Simulation summary

GGA-PBE run on tetragonal Al2PAs (space group P-4m2, No. 115), applied [001]–[110] shear of +1.5% finished: elastic strain energy = 0.867 meV per atom, shear component of the stress tensor = 0.833 GPa
GGA-PBE run on triclinic Cd2B2O5 (space group P-1, No. 2), biaxially strained by +1% in the (010) plane finished: elastic strain energy = 1.041 meV per atom, average in-plane stress (tensile positive) = 1.428 GPa
GGA-PBE run on rhombohedral InGa6Sb7 (space group R3m, No. 160), +2% [11-20] uniaxial strain, lateral dimensions fixed finished: elastic strain energy = 2.643 meV per atom, uniaxial stress σ (positive in tension) = 1.446 GPa
MACE-MPA-0 (machine-learned potential) run on rhombohedral CdZn4S5 (space group R3m, No. 160), biaxially strained by +2.4% in the (10-10) plane finished: elastic strain energy = 8.548 meV per atom, average in-plane stress (tensile positive) = 2.628 GPa
PET-MAD-S 1.6+D3(BJ) (machine-learned potential) run on monoclinic In5AlP6 (space group Pm, No. 6), biaxially strained by +2% in the (001) plane finished: elastic strain energy = 8.507 meV per atom, average in-plane stress (tensile positive) = 2.726 GPa
r2SCAN meta-GGA run on trigonal GeSiO4 (space group P321, No. 150), +2% biaxial strain parallel to (0001), zero out-of-plane strain finished: elastic strain energy = 2.369 meV per atom, average in-plane stress (tensile positive) = 1.429 GPa
PET-MAD-S 1.6 (machine-learned potential) run on monoclinic YInGa4Al2N8 (space group Pm, No. 6), uniaxial strain ε = +2.4% along [100] finished: elastic strain energy = 4.913 meV per atom, uniaxial stress σ (positive in tension) = 5.368 GPa
MACE-MPA-0 (machine-learned potential) run on L10 NiFe, +2.4% biaxial strain parallel to (001), zero out-of-plane strain finished: elastic strain energy = 15.06 meV per atom, average in-plane stress (tensile positive) = 8.242 GPa